formula  symmetry  theory  remark  top zone-centre optical mode [cm⁻¹]
Sr2SiTeSe3  P21/m  PET-MAD-S 1.6 (machine-learned potential)  without LO-TO splitting  437
Ba2MgCdAs4  I-4m2  PET-MAD-S 1.6 (machine-learned potential)  without LO-TO splitting  274
Ac2MnO4  I4/mmm  SevenNet-0 (machine-learned potential)  without LO-TO splitting  592
W4Ni3  P6/mmm  MACE-MPA-0 (machine-learned potential)  without LO-TO splitting  290